- Hf2Si2O5N2 with an amorphous structure, reaction Si-N + H2 → Si-H + H-N of one molecule with one Si-N bond, at one 1.71 Å bond picked for a low transition state, with the attacked Si bonded to 2 O and 2 N, and the leaving N to 1 Si and 3 Hf at angles of 84°, 123° and 134° to the bond, with the molecule beside it, before it reacts: r2SCAN+rVV10 (remark: a learned potential made the glass) Si(attacked)–N(leaving) distance 1.71 Å, Si(attacked)–H(attacking, from the molecule) distance 3.26 Å, d(H_attacking–H_transferred) 0.76 Å, interatomic distance between the departing N and the migrating H 2.76 Å
- Si2N2O with an amorphous structure, reaction Si-N + H2S → Si-SH + H-N of one molecule with one Si-N bond, at one 1.75 Å bond picked as typical, with the attacked Si bonded to 1 O and 3 N, and the leaving N to 3 Si at angles of 87° and 134° to the bond, in the product: r2SCAN+rVV10 (remark: a learned potential made the glass; the attacked bond doesn't fully break) Si(attacked)–N(leaving) distance 1.93 Å, Si···S separation of the attacked centre and the guest molecule's S 2.20 Å, distance of the transferred hydrogen atom from the molecule's sulfur atom 2.86 Å, interatomic distance between the departing N and the migrating H 1.04 Å